First-principles data

## CdHg6SeTe4S2 (Cm)
r2SCAN-L results
remark: doubtful: it includes the strain energy of another functional's geometry
energy of mixing from CdHg6SeTe6 and CdHg6SeS6 in the Imm2 structure: 8.313 meV/atom